Crystal & Symmetry & Theory & Remark & ΔE$_{mix}$ vs. Imm2 PbSnCdSe$_{3}$ and Imm2 PbSnMgSe$_{3}$ [meV per atom] \\
\hline
Pb2Sn2MgCdSe6 & C2 & HSEsol & doubtful: it includes the strain energy of another functional's geometry & -1.803 \\